{"compound": "half-Heusler ScRhTe", "method": "PET-MAD-S 1.6+D3(BJ) (machine-learned potential)", "lowest optical phonon at the zone centre (negative if imaginary) [cm⁻¹]": 180.1}
{"compound": "MoFe3Si2", "space_group": "P4/mmm", "system": "+1.6% uniaxial strain along [001], other dimensions held", "method": "MACE-MPA-0 (machine-learned potential)", "lowest optical phonon at the zone centre (negative if imaginary) [cm⁻¹]": 92.77}
{"compound": "MgO2", "space_group": "Pa-3", "system": "-0.5% biaxial strain in the (001) plane", "method": "r²SCAN", "lowest optical phonon at the zone centre (negative if imaginary) [cm⁻¹]": 225.8, "mean electronic relative permittivity": 2.850, "long-wavelength refractive index (mean over directions)": 1.688}
{"compound": "MgCd2HgSe4", "space_group": "I-42m", "system": "+1.2% biaxial strain in the (001) plane", "method": "r²SCAN", "lowest optical phonon at the zone centre (negative if imaginary) [cm⁻¹]": 34.88}
{"compound": "Sr4SbCl5", "space_group": "Immm", "system": "on the lattice of Ba4SbCl5", "method": "PBEsol", "lowest optical phonon at the zone centre (negative if imaginary) [cm⁻¹]": -55.52, "mean electronic relative permittivity": 3.671, "long-wavelength refractive index (mean over directions)": 1.916}
{"compound": "YCo2Ge2", "space_group": "I4/mmm", "system": "+3% biaxial strain in the (001) plane", "method": "AM05", "lowest optical phonon at the zone centre (negative if imaginary) [cm⁻¹]": 118.3}
{"compound": "MgCd2Zn3Te6", "space_group": "P3m1", "method": "PBEsol", "lowest optical phonon at the zone centre (negative if imaginary) [cm⁻¹]": 20.03}
{"compound": "WP2", "space_group": "C2/m", "system": "-3% biaxial strain in the (100) plane", "method": "PET-OMat-S (machine-learned potential)", "lowest optical phonon at the zone centre (negative if imaginary) [cm⁻¹]": 138.8}
{"compound": "Ni2Cu2Al", "space_group": "I4/mmm", "system": "-2% biaxial strain in the (001) plane", "method": "PBEsol", "lowest optical phonon at the zone centre (negative if imaginary) [cm⁻¹]": 159.2}
{"compound": "Hf2NbRh6Zn3", "space_group": "Immm", "method": "MACE-MPA-0 (machine-learned potential)", "lowest optical phonon at the zone centre (negative if imaginary) [cm⁻¹]": 66.95}
{"compound": "orthorhombic BaSi2", "system": "-1% uniaxial strain along [010]", "method": "PBEsol", "lowest optical phonon at the zone centre (negative if imaginary) [cm⁻¹]": 55.36}
{"compound": "InAl3B2P6", "space_group": "P3m1", "method": "PET-OMat-S (machine-learned potential)", "lowest optical phonon at the zone centre (negative if imaginary) [cm⁻¹]": 50.30}